Sc3AuGa2 (No. 123) | r2SCAN | σ_abs/V for a small spherical nanoparticle in water at λ = 400–700 nm: 17 μm²/μm³ | σ_abs/V for a small spherical nanoparticle in water at λ = 700–1350 nm: 4.8 μm²/μm³
Ta2Ir2Au (P4/mbm) | r2SCAN | σ_abs/V for a small spherical nanoparticle in water at λ = 400–700 nm: 11 μm²/μm³ | σ_abs/V for a small spherical nanoparticle in water at λ = 700–1350 nm: 5.8 μm²/μm³
TiAuSi2 (No. 63) | r2SCAN | σ_abs/V for a small spherical nanoparticle in water at λ = 400–700 nm: 11 μm²/μm³ | σ_abs/V for a small spherical nanoparticle in water at λ = 700–1350 nm: 3.7 μm²/μm³
ScRhSb (No. 62) | r2SCAN | σ_abs/V for a small spherical nanoparticle in water at λ = 400–700 nm: 14 μm²/μm³ | σ_abs/V for a small spherical nanoparticle in water at λ = 700–1350 nm: 6.9 μm²/μm³